{"compound": "rhombohedral CdAl10O16", "space_group": "R3m, No. 160", "method": "HSE06", "calculated SOC-corrected band gap [eV]": 5.62}
{"compound": "tetragonal Ba8ZrTi7O24", "space_group": "I4mm, No. 107", "method": "HSE06", "calculated SOC-corrected band gap [eV]": 3.34}
{"compound": "monoclinic Sr8Cu15InO16", "space_group": "C2/m, No. 12", "method": "HSE06", "calculated SOC-corrected band gap [eV]": 1.86, "ρ_calc [g/cc]": 5.37, "decomposition energy (negative if stable) [meV atom⁻¹]": 82}
{"compound": "orthorhombic Bi24V2O41", "space_group": "P222, No. 16", "method": "PBE0", "calculated SOC-corrected band gap [eV]": 3.27, "ρ_calc [g/cc]": 8.73, "decomposition energy (negative if stable) [meV atom⁻¹]": -6}
{"compound": "triclinic Ag8Ga7AlTe8S8", "space_group": "P1, No. 1", "method": "HSEsol", "calculated SOC-corrected band gap [eV]": 1.58, "ρ_calc [g/cc]": 5.52, "decomposition energy (negative if stable) [meV atom⁻¹]": 40}
{"compound": "monoclinic Ta(NS2)8(AsF6)7F6", "space_group": "C2/m, No. 12", "method": "HSE06", "calculated SOC-corrected band gap [eV]": 3.34}
{"compound": "tetragonal Tl24CaHg7Br40", "space_group": "I-4m2, No. 119", "method": "HSEsol", "calculated SOC-corrected band gap [eV]": 2.47, "ρ_calc [g/cc]": 6.92, "decomposition energy (negative if stable) [meV atom⁻¹]": 29}
{"compound": "rhombohedral CaGa10O16", "space_group": "R3m, No. 160", "method": "HSE06", "calculated SOC-corrected band gap [eV]": 3.71}
{"compound": "triclinic Sr3MgGa8(SeO3)16", "space_group": "P1, No. 1", "method": "HSE06", "calculated SOC-corrected band gap [eV]": 5.63, "ρ_calc [g/cc]": 4.54, "decomposition energy (negative if stable) [meV atom⁻¹]": 14}
{"compound": "orthorhombic PtGeSe", "space_group": "Pca21, No. 29", "system": "temperature: 300, carriers: electrons, doping: 19", "method": "r2SCAN", "calculated SOC-corrected band gap [eV]": 0.64}
{"compound": "monoclinic Zn8HfSn15O40", "space_group": "Cm, No. 8", "method": "r²SCANh", "calculated SOC-corrected band gap [eV]": 2.76, "ρ_calc [g/cc]": 6.25, "decomposition energy (negative if stable) [meV atom⁻¹]": 88}
{"compound": "monoclinic Pr15InI16O80", "space_group": "C2, No. 5", "method": "HSE06", "remark": "4f levels left out", "calculated SOC-corrected band gap [eV]": 3.13}
{"compound": "tetragonal TlAg3Ga20S32", "space_group": "I-42m, No. 121", "method": "HSE06", "calculated SOC-corrected band gap [eV]": 1.86, "ρ_calc [g/cc]": 3.81, "decomposition energy (negative if stable) [meV atom⁻¹]": 29}
{"compound": "cubic Ba8Sr8Ca8WMo7O48", "space_group": "F-43m, No. 216", "method": "HSE06", "calculated SOC-corrected band gap [eV]": 3.48}
{"compound": "tetragonal Ba16Hf3ZrTi12O48", "space_group": "I4mm, No. 107", "method": "HSEsol", "calculated SOC-corrected band gap [eV]": 3.61, "ρ_calc [g/cc]": 6.73, "decomposition energy (negative if stable) [meV atom⁻¹]": 5}
{"compound": "monoclinic Mg15SnTe8S8", "space_group": "C2, No. 5", "method": "HSEsol", "calculated SOC-corrected band gap [eV]": 2.07, "ρ_calc [g/cc]": 3.33, "decomposition energy (negative if stable) [meV atom⁻¹]": 92}